Simulation summary

crystal  symmetry  theory  absorption cross section per particle volume (C_abs/V) for a small sphere immersed in water, 400 to 700 nm [μm²/μm³]  absorption cross section per particle volume (C_abs/V) for a small sphere immersed in water, 700 to 1350 nm [μm²/μm³]
Zr3Rh2Cu  Cmmm  r2SCAN meta-GGA  20  4.5
ordered Mg₀.₈Zn₀.₂Pt  P4/mmm  r2SCAN meta-GGA  19  5.1
Ba₂AuIn₂  Amm2  r2SCAN meta-GGA  27  8.4
Pd9Ga2Bi  P4/mmm  r2SCAN meta-GGA  12  2.7
Cu2In2Sn  C2/c  r2SCAN meta-GGA  8.6  2.2
CuAl₂  I4₁/amd  r2SCAN meta-GGA  8.1  2.4
Sc₄RhPt₂Zn  R-3m  r2SCAN meta-GGA  26  6.2
Zn11AlSn  C2/m  r2SCAN meta-GGA  3.8  1.1
LaMgAu₄Al₂  R-3m  r2SCAN meta-GGA  19  3.4
Ca₂GaN  Cmcm  r2SCAN meta-GGA  21  6.5
Ir2CrAl  I4/mmm  r2SCAN meta-GGA  9.2  2.9
Sr₂AgZn₇  P-4m2  r2SCAN meta-GGA  24  3.4